{"formula": "Sc3Hf9Al22Ga2", "sg": "P1", "case": "close pair", "xc": "HSE06", "electronic density of states near the Fermi level (within about 0.4 eV) [states/eV per atom]": 0.274}
{"formula": "cubic Y4Se3S", "sg": "Pm-3m, no. 221", "case": "neutral selenium vacancy defect, simulation box of 32 atoms", "xc": "MS1", "electronic density of states near the Fermi level (within about 0.4 eV) [states/eV per atom]": 0.509}